Calculated properties

When cleavage along a (111) plane doped with Bi at Rh sites in Rh (metallic rhodium) (Fm-3m) (4.0 Bi per nm² or 1 per 4 primitive cells of the plane, neutral cell, cut between atomic planes 2.19 Å apart) is calculated with r2SCAN+rVV10 on r2SCAN geometries (remark: the same calculation in r2SCAN missed its lab check), the change in the relaxed work of separation per Bi atom (its segregation energy from the crystal to the new surface, negative if it embrittles) is -2.45 eV and the relative change in the relaxed work of separation (from the pure crystal's) is -29.5 %.
We ran RPBE on rescaled r2SCAN geometries on cleavage through a sheet of Bi on Ir sites in the (111) plane of Ir (Fm-3m) (3.91 Bi per nm² or 1 per 4 primitive cells of the plane, neutral cell, cut between atomic planes 2.22 Å apart) (remark: the same calculation in r2SCAN missed its lab check) and found that its change in the relaxed work of separation per Bi atom (its segregation energy from the crystal to the new surface, negative if it embrittles) is -3.41 eV and its relative change in the relaxed work of separation (from the pure crystal's) is -50.3 %.